DFT results

With harmonic transition-state theory on rev-vdW-DF2, we obtain for the surface reaction CH₂CH* → C₂H₂* + H* over θ-CuAl₂(101) (Al/Cu termination) (remark: this method missed its lab check on barriers) a log₁₀ of the forward rate constant kf (s⁻¹) at 200 °C of 2.0, a log₁₀ of the forward rate constant kf (s⁻¹) at 300 °C of 3.9, a log₁₀ of the forward rate constant kf (s⁻¹) at 400 °C of 5.2 and a 300 °C reverse rate constant per site at unit coverages, log10(k/s⁻¹) of 4.9. Calculations on the reaction MoH2Cp2* → MoHCp2* + H* on Mo(321) precovered with 6.6 CO per nm² (1.67 nm² cell) with harmonic transition-state theory on RPBE//rev-vdW-DF2 (remark: an adsorbate's ring lies on the surface, and has nearly left its metal; may be too fast, as any rise to the separated fragments isn't counted) yield a log₁₀ of the forward rate constant kf (s⁻¹) at 200 °C of 3.6, a log₁₀ of the forward rate constant kf (s⁻¹) at 300 °C of 5.3 and a log₁₀ of the forward rate constant kf (s⁻¹) at 400 °C of 6.5. With harmonic transition-state theory on r2SCAN+rVV10//rev-vdW-DF2, we obtain for the step AlI* → Al* + I* on the Al/Co-terminated CoAl(110) surface with a P precoverage of 5.5 nm⁻² (0.91 nm² surface supercell) (remark: the same calculation in rev-vdW-DF2 missed its lab check on clean surfaces' barriers; the energy of spin polarization is rev-vdW-DF2's; the program warned about an electronic state; the slab's lower magnetic state isn't used) a log₁₀ of the forward rate constant kf (s⁻¹) at 200 °C of -0.6, a log₁₀ of the forward rate constant kf (s⁻¹) at 300 °C of 1.6 and a log₁₀ of the forward rate constant kf (s⁻¹) at 400 °C of 3.2. Calculations on the elementary step MoOI₂* + * → MoOI* + I* on Mo₅Si₃(110) with Si termination with harmonic transition-state theory on r2SCAN+rVV10//rev-vdW-DF2 (remark: the same calculation in rev-vdW-DF2 missed its lab check on barriers; the barrier may be too low, as DFT didn't follow the whole path) yield a log₁₀ of the forward rate constant kf (s⁻¹) at 200 °C of 0.4, a log₁₀ of the forward rate constant kf (s⁻¹) at 300 °C of 2.7, a log₁₀ of the forward rate constant kf (s⁻¹) at 400 °C of 4.3 and a 300 °C reverse rate constant per site at unit coverages, log10(k/s⁻¹) of 1.6. Calculations on the reaction Ru(dmbd)(CO)3* → Ru(CH3C(CH2)C(CH2)CH2)(CO)3* + H* on Ru(10-15) precovered with 1.2 dmbd per nm² (1.69 nm² cell, dmbd: 2,3-dimethylbutadiene) with harmonic transition-state theory on r2SCAN+rVV10//rev-vdW-DF2 (remark: the same calculation in rev-vdW-DF2 missed its lab check on clean surfaces' barriers; an adsorbed state may be short-lived; may be too fast, as any rise to the separated fragments isn't counted) yield a log₁₀ of the forward rate constant kf (s⁻¹) at 200 °C of 5.4, a log₁₀ of the forward rate constant kf (s⁻¹) at 300 °C of 6.3 and a log₁₀ of the forward rate constant kf (s⁻¹) at 400 °C of 7.0. With harmonic transition-state theory on r2SCAN+rVV10//rev-vdW-DF2, we obtain for RhO(hfac)* -> Rh(hfac)* + O* on the Rh(211) surface (hfac: hexafluoroacetylacetonate) (remark: the same calculation in rev-vdW-DF2 missed its lab check on barriers; the slab's lower magnetic state isn't used) a log₁₀ of the forward rate constant kf (s⁻¹) at 200 °C of 7.2, a log₁₀ of the forward rate constant kf (s⁻¹) at 300 °C of 8.4, a log₁₀ of the forward rate constant kf (s⁻¹) at 400 °C of 9.2 and a 300 °C reverse rate constant per site at unit coverages, log10(k/s⁻¹) of 9.0. With harmonic transition-state theory on rev-vdW-DF2, we obtain for MoOCl₄* + H* → MoOCl₃* + HCl* on Si-terminated Mo₃Si(110) with a H precoverage of 14.8 per nm² (1.35 nm² surface supercell) (remark: this method missed its lab check on clean surfaces' barriers; the layer rearranges into a higher form than its reference, and a lower one may exist; it may split as it lands; the barrier may be too high, as the path starts above the reactants' lowest state; the barrier may be too low, as DFT didn't follow the whole path; may be too fast, as any rise to the separated fragments isn't counted) a log10 k_fwd (s⁻¹ per site, unit coverages) at 200 °C of -6.3, a log10 k_fwd (s⁻¹ per site, unit coverages) at 300 °C of -2.8 and a log10 k_fwd (s⁻¹ per site, unit coverages) at 400 °C of -0.3. Calculations on the splitting of Al(CH₂CHCH₂)(C₂H₅)* into Al(C₂H₅)* and CH₂CHCH₂* on the NiAl(100) surface with aluminum as the outermost layer with harmonic transition-state theory on r2SCAN+rVV10//rev-vdW-DF2 (remark: the same calculation in rev-vdW-DF2 missed its lab check on barriers) yield a log₁₀ of the forward rate constant kf (s⁻¹) at 200 °C of 9.6, a log₁₀ of the forward rate constant kf (s⁻¹) at 300 °C of 10.2, a log₁₀ of the forward rate constant kf (s⁻¹) at 400 °C of 10.5 and a 300 °C reverse rate constant per site at unit coverages, log10(k/s⁻¹) of 4.1. With harmonic transition-state theory on RPBE//rev-vdW-DF2, we obtain for *CF₃C(O)O → *CF₃CO + *O over Ir(100) a log₁₀ of the forward rate constant kf (s⁻¹) at 200 °C of 2.7, a log₁₀ of the forward rate constant kf (s⁻¹) at 300 °C of 4.4, a log₁₀ of the forward rate constant kf (s⁻¹) at 400 °C of 5.6 and a 300 °C reverse rate constant per site at unit coverages, log10(k/s⁻¹) of 7.0. Calculations on the reaction Cu(cyclo[CCHCHCHCH])* → Cu* + cyclo[CCHCHCHCH]* on Al/Cu-terminated η2-CuAl(001) (axes b < c < a) with harmonic transition-state theory on RPBE//rev-vdW-DF2 yield a log₁₀ of the forward rate constant kf (s⁻¹) at 200 °C of 6.7, a log₁₀ of the forward rate constant kf (s⁻¹) at 300 °C of 7.7, a log₁₀ of the forward rate constant kf (s⁻¹) at 400 °C of 8.4 and a 300 °C reverse rate constant per site at unit coverages, log10(k/s⁻¹) of 8.0. Calculations on SiCl₄* → SiCl₃* + Cl* on a CoSi(100) slab (Co/Si-terminated) with a preadsorbed Cp coverage of 1.9 nm⁻² (1.56 nm² surface supercell) with harmonic transition-state theory on RPBE//rev-vdW-DF2 (remark: DFT didn't follow the whole path; may be too fast, as any rise to the separated fragments isn't counted; the reactant is unbound in this method, so this means little) yield a log₁₀ of the forward rate constant kf (s⁻¹) at 200 °C of 5.6, a log₁₀ of the forward rate constant kf (s⁻¹) at 300 °C of 6.8 and a log₁₀ of the forward rate constant kf (s⁻¹) at 400 °C of 7.7. Calculations on the reaction Al(N(CH3)2)3* → Al(N(CH3)2)2* + N(CH3)2* on Al-terminated RuAl(100) precovered with 1.9 acac per nm² (1.61 nm² cell, acac: acetylacetonate) with harmonic transition-state theory on RPBE//rev-vdW-DF2 (remark: the barrier may be far too high, as the path may not begin at the reactant's lowest pose; the layer rearranges into a higher form than its reference, and a lower one may exist; may be too fast, as any rise to the separated fragments isn't counted; the reactant is unbound in this method, so this means little) yield a log₁₀ of the forward rate constant kf (s⁻¹) at 200 °C of 9.2, a log₁₀ of the forward rate constant kf (s⁻¹) at 300 °C of 10.0 and a log₁₀ of the forward rate constant kf (s⁻¹) at 400 °C of 10.6. Calculations on the decomposition of surface-bound Rh(CH₂CHCH₂)(CO)₂ to surface-bound Rh(CH₂CCH₂)(CO)₂ and H on Si-terminated MnP-type RhSi(011) (b < a < c) bearing an I precoverage of 7.6 per nm² (1.58 nm² surface supercell) with harmonic transition-state theory on r2SCAN+rVV10//rev-vdW-DF2 (remark: the same calculation in rev-vdW-DF2 missed its lab check on clean surfaces' barriers; an adsorbed state may be short-lived; may be too fast, as any rise to the separated fragments isn't counted) yield a log₁₀ of the forward rate constant kf (s⁻¹) at 200 °C of -18.7, a log₁₀ of the forward rate constant kf (s⁻¹) at 300 °C of -13.2 and a log₁₀ of the forward rate constant kf (s⁻¹) at 400 °C of -9.3. Calculations on SiCl₄* → SiCl₃* + Cl* over Ni-terminated δ-phase Ni₂Si(100) (setting b < a < c) carrying 22.9 Ni atoms nm⁻² (1.05 nm² surface supercell) with harmonic transition-state theory on rev-vdW-DF2 (remark: this method missed its lab check on clean surfaces' barriers; the saddle is mainly another motion than the bond's breaking; may be too fast, as any rise to the separated fragments isn't counted; further bonds break past the saddle) yield a log₁₀ of the forward rate constant kf (s⁻¹) at 200 °C of 11.6, a log₁₀ of the forward rate constant kf (s⁻¹) at 300 °C of 11.7, a log₁₀ of the forward rate constant kf (s⁻¹) at 400 °C of 11.8 and a log10 γ at 300 °C, γ = reaction probability per gas-surface collision of 0.0. Calculations on the reaction Co(tmeda)Cl2* + H* → Co(tmeda)Cl* + HCl* on Co/Si-terminated CoSi2(110) (tmeda: tetramethylethylenediamine) with harmonic transition-state theory on RPBE//rev-vdW-DF2 (remark: the path's real top is probably higher; probably too high; only an estimate, as no saddle converged) yield a log10 k_fwd (s⁻¹ per site, unit coverages) at 200 °C of 12.2, a log10 k_fwd (s⁻¹ per site, unit coverages) at 300 °C of 12.9, a log10 k_fwd (s⁻¹ per site, unit coverages) at 400 °C of 13.1 and a 300 °C reverse rate constant per site at unit coverages, log10(k/s⁻¹) of 12.2. With harmonic transition-state theory on rev-vdW-DF2, we obtain for the reaction SiBr3N(CH3)2* → SiBr2N(CH3)2* + Br* on Si-terminated ZrSi2(021) (axes c < a < b) (remark: this method missed its lab check on barriers) a log₁₀ of the forward rate constant kf (s⁻¹) at 200 °C of 10.3, a log₁₀ of the forward rate constant kf (s⁻¹) at 300 °C of 10.7, a log₁₀ of the forward rate constant kf (s⁻¹) at 400 °C of 10.9, a 300 °C reverse rate constant per site at unit coverages, log10(k/s⁻¹) of -3.8 and a log10 γ at 300 °C, γ = reaction probability per gas-surface collision of -1.2.